Computed values

We ran LDA on Hf3ZrO8 [Pmm2] (+1% uniaxial strain along [001]) and found that its longest Zr bond length in the first coordination shell is 2.351 angstrom and its mean transverse normal strain is -0.113 %. We ran r²SCAN on ordered Hf₀.₅Zr₀.₅O₂ [Pc] (+0.5% biaxial strain in the (010) plane) and found that its longest Zr bond length in the first coordination shell is 2.273 angstrom and its out-of-plane strain normal to (010) is -0.436 %.